Simulation summary

crystal; space group; method; calculated bandgap [eV]
Zn5Mg2STe6; No. 160; HSE06; 1.43